First-principles data

Task: estimate the r²SCAN result for a regular C-C bond near the interface of SiO2 on the polar faces of 4H-SiC (model 4) (1.1 Å into the 4H-SiC from interface 1, the Si face, (0001), of 4H-SiC against SiO2, at a site bonded to 1 C + 3 Si) (remark: one site in one model; the defect moves or rebonds away from this site; the same calculation in HSE06 missed its lab check).
Answer: effective electron correlation energy, U_eff, of the defect in charge state +1 -1.96 eV and effective electron correlation energy, U_eff, of the defect in charge state 0 5.04 eV

Q: What does TASK give for interstitial O atom in the vicinity of the a-SiO2/a-InGaZnO4 interface (in a-InGaZnO4, 6.2 Å from interface 2, bonded to 1 In, 1 O and 1 Zn for q = +2, to 2 Ga, 1 In and 1 Zn for q = -2) (remark: one site in one model; the defect moves or rebonds away from this site; not converged with the cell's size; an unsure charge correction; the same calculation in HSE06 missed its lab check)?
A: The effective electron correlation energy, U_eff, of the defect in charge state +1 is -0.02 eV.

Task: estimate the HSE06 (relaxed in HSE06) result for oxygen interstitial (O_i) in amorphous InGaZnO4 (site forming a peroxide in charge state 0, one O bonded to Ga (1.88 Å) and Zn (2.07 Å), the other to two Zn (2.00 and 2.22 Å)) (remark: a learned potential made the glass; not checked against measurements, and a related check on crystals missed; one site in one model; includes a lasting rearrangement of the glass).
Answer: effective correlation energy U -0.90 eV

Task: estimate the DD-PBE0 result for N-doped amorphous In-Zn-O (one N_O, In:Zn = 1:1) (at an O site with original bond lengths of 1.87 and 1.95 Å (Zn–O) and 2.03 Å (In–O)) (remark: a learned potential made the glass; not checked against measurements, and a related check on crystals missed; a single hole may be bound too weakly; one site in one model).
Answer: effective correlation energy U 0.31 eV

Task: estimate the TASK result for interstitial hydrogen near the interface between SiO2 and Si(110) (0.0 Å deep in the Si from interface 2, bonds to 1 O at charge +1 vs. 1 Si at charge -1) (remark: one site in one model; its depth differs with its charge; the same calculation in HSE06 missed its lab check).
Answer: effective electron correlation energy, U_eff, of the defect in charge state 0 -0.20 eV

Q: What does HSE06 give for the O-site N dopant in amorphous InGaZnO (In/Ga/Zn = 2/1/2) (4-fold O site, pre-defect distances 2.03/2.08 Å to Zn and 2.11/2.25 Å to In) (remark: a learned potential made the glass; not checked against measurements, and a related check on crystals missed; a single hole may be bound too weakly; one site in one model)?
A: The effective correlation energy U is -0.10 eV.

Task: estimate the HSE06 (relaxed in HSE06) result for N-doped amorphous In-Ga-O (one N_O, In:Ga = 1:5) (at the oxygen site whose three bonds to gallium measured 1.80, 1.85 and 1.95 Å before defect formation) (remark: a learned potential made the glass; not checked against measurements, and a related check on crystals missed; one site in one model).
Answer: effective correlation energy U 1.07 eV

Task: estimate the TASK result for oxygen vacancy near the a-Al2O3/a-SiO2 interface (site in the amorphous Al2O3 film, 0.5 Å off interface 2, CN = 3 (Al)) (remark: one site in one model; includes a wider rearrangement of the stack; not converged with the cell's size; a lower structure may be missing; the same calculation in HSE06 missed its lab check).
Answer: effective electron correlation energy, U_eff, of the defect in charge state +1 -1.41 eV

Q: What does HISS give for a Si DB backed by three Si atoms near the Si(001)/HfSiO4 interface (0.6 Å inside the Si from interface 2, where its bottom (001) surface meets HfSiO4) (remark: one site in one model; the same calculation in HSE06 failed its lab check)?
A: The effective electron correlation energy, U_eff, of the defect in charge state 0 is 1.01 eV.

Q: What does TASK give for a Ge DB (Si3≡Ge•) near the relaxed-Si0.75Ge0.25(001)/SiO2 interface (0.6 angstroms inside the Si0.75Ge0.25 from interface 2) (remark: one site in one model; the same calculation in HSE06 failed its lab check on Si and SiC)?
A: The effective electron correlation energy, U_eff, of the defect in charge state 0 is 1.09 eV.

Q: What does r²SCAN give for N on O's site in amorphous In-Ga-Zn oxide (In:Ga:Zn = 5:1:6) (at an O site originally bonded to Ga at 1.83 Å, Zn at 1.90 Å, In at 2.20 Å) (remark: a learned potential made the glass; not checked against measurements, and a related check on crystals missed; a single hole may be bound too weakly; one site in one model)?
A: The effective correlation energy U is 0.11 eV.

Q: What does DD-PBE0 give for N on O's site in amorphous In-Ga-Zn oxide (In:Ga:Zn = 1:2:1) (at an O site originally bonded to Zn at 1.93 Å, Zn at 1.94 Å, Zn at 2.01 Å, Ga at 2.02 Å) (remark: a learned potential made the glass; not checked against measurements, and a related check on crystals missed; a single hole may be bound too weakly; one site in one model)?
A: The effective correlation energy U is 0.16 eV.